With PBE, we obtain for a neutral vacant aluminum site (Va_Al) (site 3 of 4) in Al4BAs5 [R3m, rhombohedral] (periodic cell with 40 atoms) a mean outward shift of the defect site's first shell of neighbours of -0.115 Å and a largest shift of a host atom of 0.324 Å.